SnGe [F-43m], neutral Ge vacancy, 32-atom cell, Sn-rich
functional: DFT-PBEsol
defect formation energy: 1.71 eV

Al4P2AsSb [P1], neutral arsenic-on-phosphorus antisite defect (As_P) (site 2 of 2), 32-atom supercell, referenced to the pure elements
functional: MACE-MPA-0 (machine-learned potential)
defect formation energy: 0.19 eV

NaReO4 [C2/c], neutral interstitial hydrogen atom (H_i), 24-atom supercell, referenced to the pure elements
functional: PET-OMat-S (machine-learned potential)
defect formation energy: 0.76 eV

TaTiB4 [P6/mmm], neutral titanium monovacancy (V_Ti), 24-atom supercell, referenced to the pure elements
functional: DFT-PBEsol
defect formation energy: 3.96 eV

GeSb2SeTe3 [R3m], neutral Li interstitial, 28-atom cell, from the pure elements
functional: DFT-r2SCAN
remark: doubtful: it includes the strain energy of another functional's geometry
defect formation energy: -0.77 eV

Sr2HfTiO6 [I4/m], neutral hafnium monovacancy (V_Hf), 40-atom supercell, referenced to the pure elements
functional: DFT-PBEsol
defect formation energy: 16.23 eV

GaAlN2 [P3m1], neutral nitrogen monovacancy (V_N) (next to 1 Al and 3 Ga), 36-atom supercell, referenced to the pure elements
functional: DFT-PBE
defect formation energy: 4.01 eV

Hf2ZrTiO8 [Cmm2], neutral oxygen monovacancy (V_O) (site 2 of 4), 24-atom supercell, referenced to the pure elements
functional: MACE-MPA-0 (machine-learned potential)
defect formation energy: 5.23 eV

AuAsO4 [C2/c], neutral gold monovacancy (V_Au), 36-atom supercell, referenced to the pure elements
functional: DFT-PBE
defect formation energy: 4.91 eV

Sc2PbSnO6 [R3], neutral interstitial hydrogen atom (H_i), 30-atom supercell, referenced to the pure elements
functional: DFT-PBEsol
defect formation energy: 0.90 eV

Hf3ZrO8 [Pmm2], neutral interstitial lithium atom (Li_i), 24-atom supercell, referenced to the pure elements
functional: DFT-PBE
remark: doubtful: it includes the strain energy of another functional's geometry
defect formation energy: 2.42 eV

ZrTiNO [R3m], neutral titanium monovacancy (V_Ti), 28-atom supercell, referenced to the pure elements
functional: SevenNet-0 (machine-learned potential)
defect formation energy: 0.65 eV